Computed values

| Formula | Symmetry | System | Method | Density of electronic states g(E) within roughly 0.2 eV on either side of the Fermi level [states/eV per atom] |
|---|---|---|---|---|
| CaScHf2N4 | Imma, No. 74 | (110) surface, 11.4 Å thick film | DFT (PBEsol) | 0.121 |
| Ti3MoCo2Si3 | Amm2, No. 38 | (010) surface, 16.1 Å thick film | optPBE-vdW | 0.736 |